DFT results

* WMoSe4 (P-6m2), Ga substituting for W, 1 in 4: r2SCAN+rVV10 (remark: doubtful) total spin magnetic moment of the cell 0.216 μ_B, highest spin moment of any atom 0.025 μ_B
* Sc4Ge2Sb (I-42d), Si substituting for Ge, 1 in 8: optB88-vdW density of states within about 0.4 eV of the Fermi energy 0.770 states/eV per atom
* MoCoGa (F-43m), (110) surface, 5.9 Å film: r2SCAN nearest-neighbor distance averaged over all atoms 2.369 Å, film thickness t from the outermost nuclear positions 4.022 Å, minimum distance between any two atoms 2.332 Å
* Hf3Zr3PdSb2 (No. 157): r2SCAN length of lattice vector a 7.790 Å, lattice parameter c 3.691 Å
* CsCuF3 (No. 140): PBEsol density of states within about 0.4 eV of the Fermi energy 0.217 states/eV per atom
* Ag2Cu2TeO6 (No. 12): PBEsol (remark: not the ground state) min. optical phonon freq. at Γ (imag. as negative) 51.81 cm^-1
* Sc3Cu2Ga9 (No. 71): TM (remark: doubtful: it includes the strain energy of another functional's geometry) formation energy from the elements -0.5 eV per atom
* Sr3Co2O4Cl2 (No. 139), (1 0 1)-oriented surface, t_film = 11.4 Å: r2SCAN surface energy γ 0.7 J/m²
* Ti5MoZn4 (No. 123), (1 1 0)-oriented surface, t_film = 4.5 Å: HSE06 density of states within about 0.2 eV of the Fermi energy 0.553 states/eV per atom
* tetragonal PtS, Be_Pt, 1 of 16 replaced: SevenNet-l3i5 (machine-learned potential) substitution energy E_sub -0.2 eV
* Sc6MnGa5 (Immm), Mg substituting for Sc (next to 6 Ga, 2 Mn and 6 Sc), 1 in 12: r2SCAN length of lattice vector a 4.684 Å, unit-cell parameter b 6.578 Å, lattice parameter c 13.96 Å, ⟨dNN⟩ (dopant site, 14-fold coordination) 3.019 Å, lattice volume change on a per-atom basis -0.379 %
* LuLi2Ag3 (No. 164): SOGGA formation energy from the elements -0.1 eV per atom